Calculations on an O atom (in C2H3O2; bonded to C, and to Zn of the surface; one of 2 alike) of reacted acetic acid (split into C2H3O2 (on Zn) and H (on O)) on bare wurtzite ZnO(10-10) surface (surface coverage 0.75 nm⁻²) with r2SCAN ΔSCF on r2SCAN+rVV10 geometries (remark: not checked against measurements; other products may be lower) yield an O 1s binding energy shift relative to O bonded to C in gas-phase AcOH of -1.19 eV, an initial-state contribution to the O 1s core-level shift relative to O bonded to C in gas-phase AcOH of 0.61 eV and a final-state contribution to the O 1s core-level shift relative to O bonded to C in gas-phase AcOH of -1.80 eV.
With HSE06 ΔSCF on r2SCAN geometries, we obtain for the O atom (of those within 4 Å) whose 1s level changes most at an O vacancy holding one H (charge -1; with two electrons trapped on metals) in a-In–Ga–Zn–O with cation ratio In:Ga:Zn = 1:3:6 (remark: not checked against measurements; a learned potential made the glass; without the cell's charged background, about 0.2 eV higher per unit of positive charge; some sites may ionize in a larger cell; some sites aren't minima in HSE06; some sites include a lasting rearrangement of the glass; most sites are probably less stable than at charge +1) an O 1s XPS binding-energy shift from the element's mean in the defect-free film (31-site average) of -0.49 eV, a XPS binding-energy shift of O 1s from the oxygen average in the defect-free film (lowest value among 31 sites) of -1.39 eV, a highest of 31 site-resolved oxygen 1s binding-energy shifts, with the oxygen mean in the defect-free film taken as zero of 0.20 eV, an average O 1s binding energy of the 4 sites bonded to 2 Ga and 1 Zn minus the average for O in the defect-free film of 0.03 eV, an average O 1s binding energy of the 6 sites bonded to 1 Ga and 2 Zn minus the average for O in the defect-free film of -0.50 eV and an average O 1s binding energy of the 3 sites bonded to 1 Ga and 3 Zn minus the average for O in the defect-free film of -0.26 eV.
With PBEsol ΔSCF on HSE06 geometries, we obtain for an O atom (bonded to 2 Si at 1.61 to 1.65 Å with an angle of 153°; 3.5 Å from the defect's centre; 0.4 Å into the amorphous SiO2 from the interface) at a Si dangling bond (backed by three Si) (charge 0; spin moment 1 μB; 0.8 Å into the Si from the interface) in a stack of SiO2 on Si(001) (remark: atoms' shifts narrowly missed their lab check; one small model of the interface; the mean of any spin-split line) an E_B − ⟨E_B⟩ for O 1s (average taken inside the amorphous SiO2 without the defect) of -1.03 eV.
With r2SCAN ΔSCF, we obtain for an O atom (neighbours Zn at 1.91 Å (which has 4 O), Ga at 1.93 Å (5 O), In at 2.06 Å (5 O); 3.18 Å from the defect) at an O vacancy with one H 2.3 Å away (charge -1; as H on metal; the missing O was bonded to 3 In and 1 Ga; the metals nearest to the vacant site are In at 1.9 Å, In at 1.9 Å, Ga at 2.1 Å, In at 2.6 Å and Ga at 3.6 Å) in amorphous InGaZnO4 (remark: not checked against measurements; a learned potential made the glass; it may ionize in a larger cell; metals trap two of the electrons, and in HSE06 such forms are almost never as stable as charge +1; without the cell's charged background, about 0.2 eV higher per unit of positive charge) an E_B(O 1s) − ⟨E_B(O 1s, defect-free film)⟩ of -0.45 eV.
Calculations on an O atom (bonded to 3 Al at 1.76 to 1.84 Å; 2.2 Å from the defect's centre; 3.6 Å into the amorphous Al2O3 from the interface) at an O vacancy (charge 0; 5.1 Å into the amorphous Al2O3 from the interface) in a stack of amorphous Al2O3 on amorphous InGaZn4O7 with PBEsol ΔSCF on HSE06 geometries (remark: atoms' shifts narrowly missed their lab check; one small model of the interface) yield an E_B − ⟨E_B⟩ for O 1s (average taken inside the amorphous Al2O3 without the defect) of 0.23 eV, an initial-state (IS) core-level shift ΔE_IS of O 1s, with the mean binding energy inside the defect-free amorphous Al2O3 taken as zero of 0.55 eV and a ΔBE(O 1s), final-state component, w.r.t. avg. BE inside defect-free a-Al2O3 of -0.32 eV.
Calculations on an O atom (bonded to 3 Hf at 2.07 to 2.19 Å; 4.1 Å from the defect's centre; 3.0 Å into the amorphous HfO2 from the interface) at an O vacancy (charge +2; 1.5 Å into the amorphous HfO2 from the interface) in a stack of a-HfO2 on monolayer WSe2 with PBEsol ΔSCF on HSE06+D3(BJ) geometries (remark: atoms' shifts narrowly missed their lab check; one small model of the interface; includes a wider rearrangement of the stack) yield a ΔBE (O 1s, same atom, with defect minus without) of 0.65 eV, a ΔE_B^initial(O 1s) vs. the same atom without the defect of 0.49 eV and a final-state contribution to the O 1s core-level shift relative to the same atom without the defect of 0.16 eV.
Calculations on an O atom (bonded to 2 Hf at 2.12 to 2.20 Å and 2 Zr at 2.15 to 2.21 Å; 2.4 Å from the defect's centre; 5.2 Å into the orthorhombic Hf0.5Zr0.5O2 from the interface) at an O vacancy (charge -2; 5.9 Å into the orthorhombic Hf0.5Zr0.5O2 from the interface) in a stack of interface model of orthorhombic Hf0.5Zr0.5O2(100) on a-SiO2 with PBEsol ΔSCF on HSE06 geometries (remark: atoms' shifts narrowly missed their lab check; one small model of the interface; the alloy is an ordered stand-in) yield a ΔBE (O 1s, same atom, with defect minus without) of -0.19 eV, a ΔE_B^initial(O 1s) vs. the same atom without the defect of -0.11 eV and a final-state contribution to the O 1s core-level shift relative to the same atom without the defect of -0.08 eV.
With r2SCAN ΔSCF, we obtain for an O atom (neighbours Zn at 1.95 Å (which has 4 O), In at 2.07 Å (5 O), In at 2.14 Å (6 O), In at 2.25 Å (5 O); 2.55 Å from the defect) at an O vacancy (charge 0; the missing O was bonded to 3 In and 1 Zn; nearest metals Zn at 1.6 Å, In at 2.0 Å, In at 2.0 Å, In at 2.9 Å and In at 3.1 Å) in amorphous In-Zn oxide (In:Zn = 1:1) (remark: not checked against measurements; a learned potential made the glass) an E_B(O 1s) − ⟨E_B(O 1s, defect-free film)⟩ of 0.12 eV.
Calculations on an added O atom (bonded to 3 Ga at 1.92 to 1.93 Å; 1.2 Å into the GaN from the interface at the N face (000-1) of GaN) at an N dangling bond (backed by three Ga) with O in place of the N (charge 0; 1.2 Å into the GaN from the interface at the N face (000-1) of GaN) in a stack of GaN(0001)–Al2O3 interface structure with PBEsol ΔSCF on HSE06 geometries (remark: atoms' shifts narrowly missed their lab check; one small model of the interface; the glass has partly ordered; includes this model's interface dipole) yield an E_B − ⟨E_B⟩ for O 1s (average taken inside the amorphous Al2O3 without the defect) of -0.29 eV, an initial-state (IS) core-level shift ΔE_IS of O 1s, with the mean binding energy inside the defect-free amorphous Al2O3 taken as zero of 0.89 eV and a ΔBE(O 1s), final-state component, w.r.t. avg. BE inside defect-free a-Al2O3 of -1.18 eV.
Calculations on an O atom (neighbours Zn at 1.96 Å (which has 4 O), Zn at 1.98 Å (4 O), In at 2.14 Å (5 O), In at 2.46 Å (5 O); 3.73 Å from the defect) at an O vacancy (charge +2; the missing O was bonded to 5 Zn; nearest metals Zn at 2.0 Å, Zn at 2.1 Å, Zn at 2.1 Å, Zn at 2.5 Å and Zn at 2.5 Å) in amorphous indium zinc oxide with an atomic In:Zn ratio of 1:2 with r2SCAN ΔSCF (remark: not checked against measurements; a learned potential made the glass; includes a lasting rearrangement of the glass; without the cell's charged background, about 0.2 eV higher per unit of positive charge) yield an E_B(O 1s) − ⟨E_B(O 1s, defect-free film)⟩ of -0.03 eV.
With HSE06 ΔSCF, we obtain for an O atom (bonded to 1 O at 1.44 Å, 1 In at 2.13 Å and 1 Hf at 2.34 Å; bonded to the added In; 1.3 Å into the amorphous HfO2 from the interface) at In on Hf's site (charge +1; 0.6 Å into the amorphous HfO2 from the interface) in a stack of amorphous InGaZn4O7 with an amorphous HfO2 overlayer (remark: atoms' shifts narrowly missed their lab check; one small model of the interface; includes a wider rearrangement of the stack) an E_B − ⟨E_B⟩ for O 1s (average taken inside the amorphous HfO2 without the defect) of 2.48 eV.
Calculations on a vacancy–N defect pair (VO–NO) in α-SnO (P4/nmm) (charge -1, atom: O with 4 Sn at 2.17 to 2.32 Å and 1 N at 2.78 Å, 2.8 Å from the defect) with HSE06 ΔSCF on r2SCAN geometries (remark: such values missed their lab check) yield an O 1s core-level shift relative to the perfect crystal of -0.32 eV.
With HSE06 ΔSCF on r2SCAN geometries, we obtain for an O atom (of a hydroxyl; neighbours Zn at 1.94 Å (which has 4 O), In at 2.07 Å (6 O); H at 1.001 Å; 1.0 Å from the defect) at interstitial H (charge +1; as a hydroxyl; nearest metals Zn at 2.4 Å, Zn at 2.5 Å, In at 2.6 Å, In at 2.9 Å and Zn at 2.9 Å) in amorphous indium zinc oxide with an atomic In:Zn ratio of 1:3 (remark: a learned potential made the glass; includes a lasting rearrangement of the glass; without the cell's charged background, about 0.2 eV higher per unit of positive charge) an E_B(O 1s) − ⟨E_B(O 1s, defect-free film)⟩ of 0.81 eV.
With LAK ΔSCF on r2SCAN geometries, we obtain for an O atom (neighbours Ga at 1.82 Å (which has 4 O), Ga at 1.88 Å (5 O), Zn at 1.97 Å (5 O); 2.64 Å from the defect) at an O vacancy holding one H (charge -1; as H on metal; the missing O was bonded to 2 Ga and 1 Zn; nearest metals Ga at 1.7 Å, Zn at 2.0 Å, Ga at 2.5 Å, Zn at 3.0 Å and Ga at 3.1 Å) in amorphous gallium zinc oxide with an atomic Ga:Zn ratio of 2:1 (remark: not checked against measurements; a learned potential made the glass; metals trap two of the electrons; without the cell's charged background, about 0.2 eV higher per unit of positive charge) an E_B(O 1s) − ⟨E_B(O 1s, defect-free film)⟩ of -0.52 eV.
Calculations on an O atom (bonded to 4 Hf at 2.08 to 2.50 Å; 2.6 Å from the defect's centre; 3.7 Å into the amorphous HfO2 from the electrode's outer plane) at interstitial O (1.4 Å outside the electrode's outer plane) in a stack of amorphous HfO2 between W(110) electrodes with 6.2 more O per nm² with PBEsol ΔSCF on r2SCAN geometries (remark: atoms' shifts narrowly missed their lab check; one small model of the interface; the stack has a lower, rebuilt form; the shift's zero is unsure by a few tenths of an eV) yield a ΔE_B(O 1s) relative to the mean E_B 3 to 5.5 Å from the metal in amorphous HfO2 without the defect of 0.27 eV, an O 1s core-level shift in the initial-state approximation, referenced to the average over sites 3–5.5 Å from the metal in defect-free a-HfO2 of 0.33 eV and a final-state (screening) contribution to the O 1s binding-energy shift with respect to the mean peak position 3–5.5 Å from the metal in amorphous HfO2 without the defect of -0.06 eV.
Calculations on an O atom (of a hydroxyl; neighbours In at 2.23 Å (which has 6 O), In at 2.24 Å (5 O), In at 2.35 Å (6 O); H at 1.027 Å; 1.03 Å from the defect) at interstitial H (charge -1; as a hydroxyl; nearest metals In at 2.3 Å, In at 2.4 Å, In at 2.7 Å, In at 2.9 Å and In at 2.9 Å) in amorphous indium gallium oxide with an atomic In:Ga ratio of 3:1 with r2SCAN ΔSCF (remark: a learned potential made the glass; metals trap two of the electrons, and in HSE06 such forms are almost never as stable as charge +1; without the cell's charged background, about 0.2 eV higher per unit of positive charge) yield an E_B(O 1s) − ⟨E_B(O 1s, defect-free film)⟩ of 0.65 eV.
Calculations on an O atom (bonded to 3 Hf at 1.99 to 2.07 Å; 3.7 Å from the defect's centre; 3.3 Å into the amorphous HfO2 from the other interface) at an O vacancy (charge 0; 5.5 Å into the amorphous HfO2 from the interface) in a stack of amorphous SiO2 with an amorphous HfO2 overlayer with PBEsol ΔSCF on HSE06 geometries (remark: atoms' shifts narrowly missed their lab check; one small model of the interface) yield a ΔBE (O 1s, same atom, with defect minus without) of -0.02 eV, a ΔE_B^initial(O 1s) vs. the same atom without the defect of 0.06 eV and a final-state contribution to the O 1s core-level shift relative to the same atom without the defect of -0.08 eV.
With r2SCAN ΔSCF, we obtain for a Co-on-Al substitution (CoAl) in rhombohedral LaAlO3 (charge 0, atom: O with 1 Al at 1.92 Å, 1 Co at 1.92 Å and 4 La at 2.48 to 2.87 Å, 1.9 Å from the defect) (remark: such values missed their lab check) an O 1s core-level shift relative to the perfect crystal of -0.04 eV, an initial-state contribution to the O 1s core-level shift relative to the perfect crystal of 0.33 eV and a final-state term of the O 1s CLS (referenced to the defect-free bulk) of -0.37 eV.
Calculations on an O atom (in C5MoO5; bonded to C; one of 5 alike) of reacted Mo(CO)6 (split into C5MoO5 (on O) and CO (on W)) on W(110), with half a layer of O in threefold hollows (2×1) (coverage 0.88 per nm²) with RPBE ΔSCF on r2SCAN+rVV10 geometries (remark: not checked against measurements; other products may be lower) yield a core-level shift (CLS) of O 1s, after addition of the surface's pre-adsorption work function, with respect to O bound to C in the free hexacarbonylmolybdenum(0) molecule of -2.25 eV.
Calculations on an O atom (of a hydroxyl; neighbours In at 2.21 Å (which has 5 O), In at 2.25 Å (6 O), In at 2.45 Å (6 O); H at 0.975 Å; 0.98 Å from the defect) at interstitial H (charge +1; as a hydroxyl; nearest metals In at 2.6 Å, In at 2.6 Å, In at 2.6 Å, In at 2.7 Å and Zn at 2.8 Å) in amorphous In-Zn oxide (In:Zn = 2:1) with r2SCAN ΔSCF (remark: a learned potential made the glass; includes a lasting rearrangement of the glass; without the cell's charged background, about 0.2 eV higher per unit of positive charge) yield an E_B(O 1s) − ⟨E_B(O 1s, defect-free film)⟩ of 1.89 eV.
Calculations on an O atom (in CrHO3; bonded to Cr; one of 2 alike) of the adsorbed product of the step O-CrO2Cl* + H2O → O-CrO2(OH)* + HCl (earlier: CrO2Cl2 binds at O-H and loses Cl as HCl) on α-cristobalite SiO2(101) surface with 4.9 single silanol groups per nm² (surface coverage 0.61 nm⁻²) with PBEsol ΔSCF on r2SCAN+rVV10 geometries (remark: not checked against measurements; the product may have lower forms; less sure, as electrons probably drifted into a level that the hole pulls down) yield an O 1s binding energy shift relative to O bonded to Cr in gas-phase CrO2Cl2 of -1.57 eV.
Calculations on an O atom (in OS; bonded to S, and to Zr of the surface) of reacted SOCl2 (split into OS (on O and Zr), HCl (with H from the slab, on Zr) and Cl (on Zr)) on hydroxylated monoclinic ZrO2(-111) surface (4.5 bridging OH/nm²) (surface coverage 0.75 nm⁻²) with HSE06 ΔSCF on r2SCAN+rVV10 geometries (remark: not checked against measurements; other products may be lower) yield an O 1s binding energy shift relative to O bonded to S in gas-phase SOCl2 of -2.42 eV.
With HSE06 ΔSCF, we obtain for an O atom (bonded to 1 H at 0.97 Å, 1 Al at 1.81 Å, 1 Ga at 2.13 Å and 1 Zn at 2.22 Å; bonded to the added H; 0.3 Å into the amorphous InGa3Zn2O8 from the interface) at interstitial H (charge +1; 0.9 Å into the amorphous InGa3Zn2O8 from the interface) in a stack of amorphous InGa3Zn2O8 with an amorphous Al2O3 overlayer (remark: atoms' shifts narrowly missed their lab check; one small model of the interface) an E_B − ⟨E_B⟩ for O 1s (average taken inside the amorphous InGa3Zn2O8 without the defect) of 1.98 eV.
With PBEsol ΔSCF on HSE06 geometries, we obtain for an O atom (bonded to 1 C at 1.47 Å and 1 Si at 1.65 Å with an angle of 128°; 5.0 Å from the defect's centre; 1.2 Å into the amorphous SiO2 from the interface) at an O vacancy (charge 0; 0.3 Å into the amorphous SiO2 from the interface) in a stack of SiO2 film on (1-100)-oriented 4H-SiC (remark: atoms' shifts narrowly missed their lab check; one small model of the interface) a ΔBE (O 1s, same atom, with defect minus without) of 0.03 eV, a ΔE_B^initial(O 1s) vs. the same atom without the defect of 0.04 eV and a final-state contribution to the O 1s core-level shift relative to the same atom without the defect of -0.01 eV.
With LAK ΔSCF on r2SCAN geometries, we obtain for an O atom (neighbours Ga at 1.84 Å (which has 4 O), Zn at 1.89 Å (4 O), Zn at 1.92 Å (4 O); H at 2.26 Å; 2.26 Å from the defect) at interstitial H (charge -1; as H on metal; nearest metals Ga at 1.5 Å, Ga at 2.6 Å, Zn at 2.9 Å, Zn at 3.0 Å and Ga at 3.1 Å) in amorphous Ga-Zn oxide (Ga:Zn = 1:2) (remark: not checked against measurements; a learned potential made the glass; usually not the lowest form at this charge; includes a lasting rearrangement of the glass; without the cell's charged background, about 0.2 eV higher per unit of positive charge) an E_B(O 1s) − ⟨E_B(O 1s, defect-free film)⟩ of -0.45 eV.
Calculations on a H–Ga defect pair (H_i–Ga_Ge) in rutile GeO2 (charge 0, atom: O with 2 Ge at 1.86 Å and 1 Ga at 1.94 Å, 1.9 Å from the defect) with HSE06 ΔSCF on r2SCAN geometries (remark: such values missed their lab check) yield an O 1s core-level shift relative to the perfect crystal of -0.48 eV.
Calculations on an O atom (neighbours Ga at 1.83 Å (which has 4 O), Zn at 2.06 Å (4 O), In at 2.07 Å (5 O); 3.84 Å from the defect) at an O vacancy holding one H (charge -1; as H on metal; the missing O was bonded to 3 In; nearest metals In at 1.9 Å, In at 2.2 Å, In at 2.2 Å, Zn at 3.5 Å and Zn at 3.5 Å) in a-In–Ga–Zn–O with cation ratio In:Ga:Zn = 3:1:2 with LAK ΔSCF on r2SCAN geometries (remark: not checked against measurements; a learned potential made the glass; it may ionize in a larger cell; metals trap two of the electrons, and in HSE06 such forms are almost never as stable as charge +1; includes a lasting rearrangement of the glass; without the cell's charged background, about 0.2 eV higher per unit of positive charge) yield an E_B(O 1s) − ⟨E_B(O 1s, defect-free film)⟩ of -0.01 eV.
With HSE06 ΔSCF on HSE06+D3(BJ) geometries, we obtain for an O atom (bonded to 3 Hf at 1.98 to 2.20 Å; 2.4 Å from the defect's centre; 2.6 Å into the amorphous HfO2 from the interface) at an O dangling bond (backed by three Hf) (charge -1; 1.5 Å into the amorphous HfO2 from the interface) in a stack of a-HfO2 on monolayer MoS2 (remark: atoms' shifts narrowly missed their lab check; one small model of the interface) an E_B − ⟨E_B⟩ for O 1s (average taken inside the amorphous HfO2 without the defect) of -0.67 eV.
Calculations on an O atom (neighbours Zn at 1.90 Å (which has 3 O), In at 2.11 Å (6 O), In at 2.16 Å (3 O); 2.75 Å from the defect) at an O vacancy with one H 2.3 Å away (charge -1; as H on metal; the missing O was bonded to 1 In, 1 Ga and 1 Zn; the metals nearest to the vacant site are Ga at 1.6 Å, In at 1.8 Å, Zn at 2.6 Å, Zn at 2.9 Å and Ga at 3.4 Å) in a-In–Ga–Zn–O with cation ratio In:Ga:Zn = 2:1:1 with r2SCAN ΔSCF (remark: not checked against measurements; a learned potential made the glass; metals trap two of the electrons, and in HSE06 such forms are almost never as stable as charge +1; without the cell's charged background, about 0.2 eV higher per unit of positive charge) yield an E_B(O 1s) − ⟨E_B(O 1s, defect-free film)⟩ of -0.93 eV.
With LAK ΔSCF on r2SCAN geometries, we obtain for the O atom (of those within 4 Å) whose 1s level changes most at interstitial H (charge -1) in a-In–Ga–Zn–O with cation ratio In:Ga:Zn = 1:3:2 (remark: not checked against measurements; a learned potential made the glass; without the cell's charged background, about 0.2 eV higher per unit of positive charge; some sites aren't minima in HSE06; some sites include a lasting rearrangement of the glass; most sites probably have a lower form) an O 1s XPS binding-energy shift from the element's mean in the defect-free film (31-site average) of -0.33 eV, a XPS binding-energy shift of O 1s from the oxygen average in the defect-free film (lowest value among 31 sites) of -1.10 eV, a highest of 31 site-resolved oxygen 1s binding-energy shifts, with the oxygen mean in the defect-free film taken as zero of 0.32 eV, an average O 1s binding energy of the 8 sites bonded to 2 Ga and 1 Zn minus the average for O in the defect-free film of 0.02 eV, an average O 1s binding energy of the 3 sites bonded to 2 Ga and 2 Zn minus the average for O in the defect-free film of -0.08 eV and an O 1s core-level shift (CLS) averaged over the 3 sites with 1 In, 2 Ga and 1 Zn as bonded neighbours, referenced to the mean O binding energy in the defect-free film of -0.01 eV.
Calculations on an O atom (in ClMoO2; bonded to Mo, and to 2 Ni of the surface) of reacted MoO2Cl2 (split into ClMoO2 (on Ni) and Cl (on Ni)) on clean (111) surface of nickel (surface coverage 1.20 nm⁻²) with RPBE ΔSCF on r2SCAN+rVV10 geometries (remark: not checked against measurements; other products may be lower) yield an O 1s binding energy shift relative to O bonded to Mo in gas-phase MoO2Cl2 (work function of the adsorbate-free surface added) of -3.02 eV.
With r2SCAN ΔSCF, we obtain for an O atom (neighbours Ga at 1.89 Å (which has 4 O), Ga at 1.93 Å (4 O), Zn at 2.04 Å (4 O), Zn at 2.12 Å (4 O); 2.56 Å from the defect) at an O vacancy holding one H (charge +1; as H on metal; the missing O was bonded to 2 Ga and 1 Zn; nearest metals Ga at 1.7 Å, Zn at 2.2 Å, Ga at 2.9 Å, Ga at 3.0 Å and Zn at 3.3 Å) in amorphous In-Ga-Zn oxide (In:Ga:Zn = 1:2:1) (remark: not checked against measurements; a learned potential made the glass; includes a lasting rearrangement of the glass; without the cell's charged background, about 0.2 eV higher per unit of positive charge) an E_B(O 1s) − ⟨E_B(O 1s, defect-free film)⟩ of 1.13 eV.